Computed values

Formula  System  Method  Remark  Result
ZrO2:Y (Pca2₁, Y on 12.5% of cation sites, 3.12% of O sites vacant for charge balance), dopants filling adjacent (010) cation planes in turn  stress-free Zr28Y4O62 cell, monodomain, 1 = long axis, 3 = polarization direction with fluorite as the nonpolar reference  DFT-PBEsol  not checked against measurements; the polar phase is strongly distorted; functionals disagree widely  piezoelectric constant e33 -0.38 C/m²
wurtzite AlN with Sc on 8.33% of the cation sites  stress-free, one quasi-random Al44Sc4N48 cell, lowest unconstrained path found for polarization reversal in 48 formula units  HSE06 on r2SCAN+rVV10 geometries  -  calculated band gap (at the transition state) 4.9 eV
amorphous InGaZnO4 (cooled at 270 K/ps)  In atom (neighbours O at 2.04, 2.25 and 2.36 Å; H at 1.92 Å; nearest metal In at 3.30 Å; 1.8 Å from the defect) with the most spin in its sphere at an O vacancy holding one H (charge 0; as H on metal; the missing O was bonded to 2 In and 1 Zn; nearest metals In at 1.8 Å, In at 2.0 Å, In at 2.6 Å, Ga at 3.2 Å and Ga at 3.3 Å)  HSE06 on r2SCAN geometries  a learned potential made the glass; this form is never the stable one in HSE06  net s spin on the atom (in its PAW sphere) 0.155 electrons; net p spin on the atom (in its PAW sphere) 0.092 electrons; net d spin on the atom (in its PAW sphere) 0.004 electrons
encounter complex of Mo(CO)5 and CH3OH en route to the oxidative-addition product MoH(CH3O)(CO)5 in the gas phase  spin singlet  PBE0-D3(BJ)//ωB97X-D3(BJ)  not checked against measurements  enthalpy at 298 K relative to the separated reactants -86.1 kJ/mol
gaseous Ru(iPrCp)2⁺  doublet, cation of: bis(isopropylcyclopentadienyl)ruthenium  ωB97X-D3(BJ)  -  shortest Ru-C distance (center to ligand) 2.166 Å; longest Ru-C distance (center to ligand) 2.263 Å; iPrCp-Ru-iPrCp angle 179 degrees
Pt_6 supported on bare W2N(001) with the tetragonal β-Mo2N structure  lowest-energy structure found, unreacted with the surface  RPBE  the same calculation in r2SCAN+rVV10 missed its lab check; rests on an intact structure that is metastable against reacting with the surface; a cluster reacted with the surface in this method; the surface is metastable, as it has a lower form  binding energy per atom against isolated adatoms (positive if bound) -0.14 eV; energy to detach one atom as an isolated adatom -0.01 eV; energy per atom relative to the bulk metal -0.58 eV; binding energy per atom against free atoms (positive if bound) 5.41 eV; energy to split into adsorbed clusters of 3 and 3 atoms 1.28 eV
the gas-phase dissociative ionization e⁻ + AlMe2(GeH3) → AlMe(GeH3)⁺ + CH3 + 2 e⁻  -  B2GP-PLYP-D3(BJ)//ωB97X-D3(BJ)  not checked against measurements  thermochemical threshold energy at 0 K 9.54 eV
decomposition of surface-bound CH3CCCCH3 to surface-bound CH3CC and CH3C on aluminum-terminated RuAl(100)  -  optB88-vdW//rev-vdW-DF2  not checked against measurements  reaction energy (each species adsorbed separately) 1.19 eV
B-substituted wurtzite GaN (4.17% cation-site substitution)  (0001) layer biaxially strained by +3%, one quasi-random Ga46B2N48 structure, one polar domain  r2SCAN+rVV10  this method missed its lab check  piezoelectric constant d33,f of a clamped film (along its normal) 3.18 pm/V
adsorbed XeF2 on clean CoSi2(111) with a Si–Co–Si triple layer as the outermost layer  coverage 0.91 per nm², reacted: split into Xe (unbound) and 2 × F (on Si), 2 Xe-F bonds opened  rev-vdW-DF2  -  shortest bond from adsorbate F to surface Si 1.62 Å
bare W(110) surface versus an amorphous Si3N4 surface with 4.3 NH2 per nm² and 4.3 NH per nm²  initial uptake of tricarbonyl(cycloheptatriene)molybdenum after the inhibitor acetic acid (100 Pa; a full layer wherever it stays), precursor pressure of 10 Pa  transition-state theory on optB88-vdW//r2SCAN+rVV10 (no better than guessing on published processes)  r2SCAN+rVV10 missed its lab check on sticking probabilities; first steps on ideal surfaces, not a film's selectivity; one patch of a glass that a learned potential made; the slab has a lower form; this approach missed its lab check on selectivity; uptake on Si3N4 is rough; uptake on W(110) is rough  log10 of the uptake rate on W(110) over that on Si3N4 (150 °C) -3.9; log10 of the uptake rate on W(110) over that on Si3N4 (250 °C) -3.9; log10 of the uptake rate on W(110) over that on Si3N4 (350 °C) -3.8
Si  complex of an interstitial Cr atom and a substitutional B atom, charge +1, spin 2, about Cs symmetry, nucleus: Si with 1 B at 2.09 Å and 3 Si at 2.39 Å, 4.32 Å from the atom with the most spin  DD-PBE0 on HSE06 geometries  -  net spin on the atom (in its Voronoi cell) 0.013 electrons